First-principles data

[PBEsol's harmonic phonons] MgNH [P4/nmm]: signed zero-point shift of the gap at a fixed lattice = -371 meV, shift of the gap at 300 K at a fixed lattice = -500 meV
[PBEsol's harmonic phonons] ThH2Br2 [R-3m]: signed zero-point shift of the gap at a fixed lattice = -256 meV, shift of the gap at 300 K at a fixed lattice = -428 meV